DFT results

MACE-MPA-0+D3(BJ) (machine-learned potential) run on monoclinic copper germanate [C2/m] (remark: not the ground state) finished: bulk modulus = 43 GPa; vs observed: CuGeO3 (Pmma): bulk modulus 40 GPa